{"formula": "PbYCuS3", "sg": "Pnma", "xc": "HSE06, with r2SCAN's spin-orbit correction", "calculated band gap in the photodiode [eV]": 2.09}